Computed values

At the HSE06 level, CoC4N2H4F2 (space group Cmmm, orthorhombic) (remark: not the ground state) shows a computed band gap of 2.23 eV.

At the PBEsol level, CsRbBr2I4 (space group R-3m, rhombohedral) shows a m_e* of 0.73 m0.

According to SevenNet-l3i5 (machine-learned potential), NbNiSi3 (space group Cmmm, orthorhombic) (+0.8% strain applied along the [001] axis) has an energy difference ΔE with respect to the unstrained lattice of 0.340 meV per atom and a uniaxial stress σ (positive in tension) of 0.961 GPa.

At the PET-OMAD-S (machine-learned potential) level, HfZr2Pt4Bi4 (space group I-42m) shows a Voigt–Reuss–Hill shear modulus of 37.40 GPa, an E_Hill of 100.2 GPa, a single-crystal elastic constant C11 of 146.1 GPa, a single-crystal elastic constant C12 of 82.30 GPa, a single-crystal elastic constant C13 of 85.38 GPa and a single-crystal elastic constant C33 of 141.4 GPa.

At the r2SCAN level, AlO (space group Imm2) (-3% biaxial strain in the (010) plane) shows a harmonic mean of the directional hole effective masses of 1.226 m0, an energy difference ΔE with respect to the unstrained lattice of 22.45 meV per atom and a mean biaxial stress (tension positive) of -8.298 GPa.

According to r²SCANh, KUO3 (space group Pm-3m) has a computed band gap of 2.61 eV.

According to EAM (force field), W2Mo2Ni (space group P1, triclinic) ((001) plane strained biaxially by -1.5%) has an energy difference ΔE with respect to the unstrained lattice of 8.657 meV per atom and a mean biaxial stress (tension positive) of -6.051 GPa.

According to LAK, NbRu5Al4 (space group P4/mmm) has a DOS within ~0.2 eV of E_F of 0.556 states/eV per atom.

At the rev-vdW-DF2 level, CaS2C2O6H6 (space group R-3, rhombohedral) shows a mass density of 1.649 g cm⁻³, a mean nearest-neighbour distance of 1.345 Å, a lattice parameter along the a axis of 5.406 Å, a c-axis lattice parameter of 27.47 Å and a mean radius of the first coordination shell around the hydrogen site of 1.097 Å.

According to r²SCAN+D3(BJ), C10H4N2S2 (space group P-1, triclinic) ((010) plane strained biaxially by +1%) has a harmonic mean of the directional hole effective masses of 1.814 m0, an energy difference ΔE with respect to the unstrained lattice of 0.128 meV per atom and a mean biaxial stress (tension positive) of 0.189 GPa.

At the MACE-MPA-0 (machine-learned potential) level, LiAlO2 (space group Cm, monoclinic) shows a relative energy E_rel (reference: I-42d ordering) of 102.6 meV per atom.

According to HSE06+D3(BJ), C10H8ClN3 (space group P-1, triclinic) has a formation energy per atom of -0.04 eV/atom.